Computed values

SrMg₃In (P2₁/m) by DFT-r2SCAN → Sr 4d contribution to N(EF) in states per eV per Sr atom 0.72, In 5s contribution to N(EF) in states per eV per In atom 0.028, In 5p contribution to N(EF) in states per eV per In atom 0.68